Calculated properties

crystal, system, theory, remark, result
reaction in which water breaks the Si-Cl bond of aqueous SiH₃-Cl, "3 further explicit waters, in pure water, associative path", LC-ωPBE-D3(BJ)/SMD//B3LYP-D4, this method missed its lab check, "G(reactant complex) − G(separated reactants) at 25 °C 19.1 kJ/mol; ΔG_IM relative to the sum of the isolated reactants (adduct intermediate, T = 25 °C) 16.1 kJ/mol; ΔG‡ of the second TS (Si–Cl scission with H transfer, 25 °C) measured from the separated reactants 22.1 kJ/mol; Gibbs free energy of the product complex relative to the separated reactants at 25 °C -2.0 kJ/mol"
aqueous-phase [Mn(HPO₄)(H₂O)₅], "octahedral, sextet, ligand bound by 1 phosphoryl O, protonated at phosphoryl O; ligand, in any protonation state: phosphate", B3LYP-D4/C-PCM with 12 explicit outer waters, -, "Mn–O(ligand phosphoryl) bond distance (mean) 2.128 angstrom; average Mn–O_w bond distance 2.241 angstrom; total number of HBs donated to the outer solvating waters 9; hydrogen-bond number N_HB (donor: outer waters, acceptor: solute) 6"
In-Zn-O in the amorphous phase (In:Zn at. ratio 1:3), "O atom (bonded to 2 In and 2 Zn; 3.37 Å from the defect) at an O vacancy (charge 0; the missing O was bonded to 4 Zn; nearest metals Zn at 1.5 Å, Zn at 1.9 Å, Zn at 2.2 Å, Zn at 2.3 Å and Zn at 3.3 Å)", HSE06 on r²SCAN geometries, such values missed their lab check; a learned potential made the glass; includes a lasting rearrangement of the glass, ¹⁷O quadrupolar coupling constant C_Q -0.80 MHz
Si(110) surface with H termination, "reaction AsH3(g) + H* → AsH2* + H2(g) (exchange with a surface group; the two bonds swap partners) at a surface Si atom, 1.25 nm² cell", RPBE//r²SCAN+rVV10, not checked against measurements, "energy barrier measured from the adsorbed state 2.14 eV; ΔE_TS with reactants at infinite separation as reference 2.22 eV; reverse barrier from the adsorbed products 2.23 eV; max(E_j − E_i) over all states i and later states j of the reaction path, including the desorbed state 2.22 eV"
gaseous GeF3(NH2), name: aminotrifluorogermane, binary-encounter-Bethe (BEB) theory on Hartree-Fock orbitals with an ωB97M-V threshold, not checked against measurements, maximum total electron ionization cross section σ_max 7.29 Å²; electron energy E_max at peak ionization cross section 107 eV
hydroxylated m-HfO₂(1̄11) (2.3 terminal and 2.3 bridging OH nm⁻²) after exchange of 3.1 OH nm⁻² for Cl, 1.31 nm² cell, RPBE//r²SCAN+rVV10, -, "vacuum-level shift ΔE_vac from the unmodified surface, with the slab-interior potential as reference 0.59 eV"
Cu(111) (clean surface), "ordered monolayer of the alkyne C8H6 (R-C≡CH → RCC* + ½ H2, R = phenyl)", optB88-vdW on rev-vdW-DF2 geometries, this kind of calculation missed its lab check, "most favourable monolayer density in terms of energy per molecule (of 3.64, 4.55 and 5.21) 4.55 molecules/nm²"
bare (0001) face of ruthenium, "tetrakis(dimethylamido)hafnium adsorbed on a full inhibitor layer of pyridine (bound by pyridine → pyridine*; 2.5 per nm²), 1.57 nm² cell", transition-state theory on rev-vdW-DF2//r²SCAN+rVV10, not checked against measurements; with estimated vibrations, Arrhenius E_a for molecular desorption at 250 °C 0.66 eV; log10 of the first-order rate constant for molecular desorption in s⁻¹ at 150 °C 11.2; log10 of the first-order rate constant for molecular desorption in s⁻¹ at 250 °C 12.8